Computed values

r2SCAN run on TiC (titanium carbide) (Fm-3m), indium diffusing interstitially finished: Bader charge of In (in the lowest state) = 0.11 e, magnetic moment of In (in the lowest state) = 0 μB, relaxation volume (in the lowest state) = 24.9 Å³, shortest In-C distance (in the lowest state) = 2.20 Å, shortest In-Ti distance (in the lowest state) = 2.42 Å
r2SCAN run on TaN (tantalum nitride) (P-62m), substitutional indium impurity at the tantalum site, lowest-energy inequivalent site finished: Bader charge of In = 0.97 e, magnetic moment of In = 0 μB, relaxation volume = 3.3 Å³, shortest In-N distance = 2.20 Å
r²SCAN on r²SCAN+rVV10 geometries run on fluorinated hexagonal (wurtzite) ZnO(10-10) with a surface F density of 11.9 nm⁻², In atom (in C2H6In; bonded to 2 C, and to O and F of the surface) of reacted InMe3 (split into C2H6In (on F and O) and CH3 (on Zn)), adsorbate coverage of 0.75 per nm² (remark: the surface is metastable, as it has a lower form; other products may be lower) finished: Bader charge of In (ground state) = 1.40 e, Bader charge of In (with the core hole, counting its charge) = 1.80 e, adsorbate's gain of Bader electrons with the core hole (which overstates the charge transfer) = 0.21
r2SCAN run on ZB indium phosphide, substitutional carbon impurity at the phosphorus site adjacent to a substitutional carbon impurity at the phosphorus site, charge state +2 (remark: leaves out electrons in basins with no nucleus) finished: Bader charge of In (one atom 1.9 Å from the defect's centre) = 0.59 e, Bader charge of In (mean over 2 atoms 3.0 Å from the defect's centre) = 0.91 e, Bader charge of P (mean over 2 atoms 3.5 Å from the defect's centre) = -0.82 e, Bader charge of P (mean over 2 atoms 3.6 Å from the defect's centre) = -0.80 e, Bader charge of In (mean over 2 atoms 3.9 Å from the defect's centre) = 0.74 e, Bader charge of In (one atom 4.0 Å from the defect's centre) = 0.92 e
r2SCAN run on OsAl (Pm-3m), substitutional indium impurity at the aluminum site finished: Bader charge of In = 0.72 e, magnetic moment of In = 0 μB, relaxation volume = 7.0 Å³, shortest In-Os distance = 2.67 Å, shortest In-Al distance = 3.01 Å
r²SCAN on r²SCAN+rVV10 geometries run on pristine InAs(110), surface In atom (bonded to 3 As, and to O of the adsorbate; 0.3 Å below the adsorbate-free surface's top heavy atom) beside the adsorbed product of the step MeOH → OMe* + H* (MeOH dissociates at a bond to H), adsorbate coverage of 0.64 per nm² (remark: the product may have lower forms) finished: Bader charge of In (ground state) = 1.08 e, Bader charge of In (with the core hole, counting its charge) = 1.24 e
r²SCAN on r²SCAN+rVV10 geometries run on clean In2O3(111) (bixbyite, space group Ia-3), surface In atom (bonded to 5 O, and to Cl of the adsorbate; 1.3 Å below the adsorbate-free surface's top heavy atom) beside reacted TaCl5 (split into Cl4Ta (on In and O) and Cl (on In)), adsorbate coverage of 0.56 per nm² (remark: other products may be lower) finished: Bader charge of In (ground state) = 1.90 e, Bader charge of In (with the core hole, counting its charge) = 2.31 e
r2SCAN run on an extra In atom in amorphous Cu50Zr50, relaxed from the largest voids, mean over sites (remark: a learned potential made the glass) finished: Bader charge of In (at the easiest hop's saddle) = -0.84 e, Bader volume of In (at the easiest hop's saddle) = 23.6 Å³, magnetic moment of In (at the easiest hop's saddle) = 0 μB, distance from In to its nearest atom (at the easiest hop's saddle) = 2.58 Å
r2SCAN run on α-gallium nitride, substitutional indium impurity at the gallium site adjacent to a substitutional oxygen impurity at the nitrogen site, charge +1, atom: In with 3 N at 2.08 to 2.09 Å and 1 O at 2.17 Å, part of the defect finished: Bader charge of In (ground state) = 1.58 e
r²SCAN on r²SCAN+rVV10 geometries run on InGaZnO4 (amorphous, 6.9 surface OH per nm²), In atom (in C5H8InO3; bonded to 3 O, and to 3 O of the surface) of the adsorbed product of the step O-In(acac)2* + H2O → O-In(OH)(acac)* + Hacac (earlier: In(acac)3 binds at O-H and loses acac as Hacac), adsorbate coverage of 0.86 per nm² (remark: one small patch, and a learned potential made the glass; the surface is metastable, as it has a lower form; the product may have lower forms) finished: Bader charge of In (ground state) = 1.99 e, Bader charge of In (with the core hole, counting its charge) = 2.44 e, adsorbate's gain of Bader electrons with the core hole (which overstates the charge transfer) = 0.32